DFT results

Sc₃MnB₇ (Cmcm, no. 63) by DFT (r2SCAN) -> V/N 9.8 Å³ per atom